Computed values

DFT (PBEsol) run on Ti2ZnAl in P4/mmm, (110) surface, 9.9 Å film finished: density of states within about 0.2 eV of the Fermi level = 1.233 states/eV per atom
hybrid DFT (HSE06) run on C9GeMo2Si6W2 in Cm, widely separated impurity pair (remark: doubtful: it includes the strain energy of another functional's geometry) finished: interaction energy of the pair (negative for attraction) = -0.131 eV